Computed values

Calculations on the reaction (Cp)* → CHCHCHCHCH* on Rh(100) with rev-vdW-DF2 (remark: this method missed its lab check) yield a barrier height from the adsorbed reactant to the transition state of 1.02 eV. With optB88-vdW//rev-vdW-DF2, we obtain for the reaction RuOF4* → RuOF3* + F* on Ru(0001) precovered with 7.9 CO per nm² (1.02 nm² cell) (remark: the same calculation in rev-vdW-DF2 missed its lab check on clean surfaces' barriers) a barrier height from the adsorbed reactant to the transition state of 0.35 eV, an ETS − E(gas-phase reactant) of -3.52 eV and a ΔEa,app (covered − clean), with gas-phase reference states of 0.93 eV. Calculations on the dissociation of adsorbed H2O to adsorbed OH and H on Ir(211) with 1.6 preadsorbed acetylacetonate ligands per nm² (1.82 nm² cell, acac: acetylacetonate) with optB88-vdW//rev-vdW-DF2 (remark: the same calculation in rev-vdW-DF2 missed its lab check on clean surfaces' barriers; the layer rearranges into a lower form than its reference; the layer has a lower arrangement that the search missed; counts from the reactant's rearranged layer; the top may be too high, as its layer is in a higher form than the reactant's; the search may have missed a lower arrangement of the layer) yield a barrier height from the adsorbed reactant to the transition state of 0.80 eV. Calculations on SiH2F2* dissociation to SiH2F* and F* on NiSi(010) with mixed Ni/Si termination (indexed with b < a < c) with rev-vdW-DF2 (remark: this method missed its lab check) yield a barrier height from the adsorbed reactant to the transition state of 0.75 eV and an ETS − E(gas-phase reactant) of -0.07 eV. With optB88-vdW//rev-vdW-DF2, we obtain for elimination of one (CH3)3CN ligand from surface-bound Mo((CH3)3CN)2(N(CH3)2)2, leaving Mo((CH3)3CN)(N(CH3)2)2* and (CH3)3CN* on Mo(321) with a 7.8 O/nm² precoverage (in-plane cell area 1.67 nm²) (remark: the same calculation in rev-vdW-DF2 missed its lab check on clean surfaces' barriers; the layer rearranges into a higher form than its reference, and a lower one may exist; it may split as it lands) a barrier height from the adsorbed reactant to the transition state of 0.51 eV.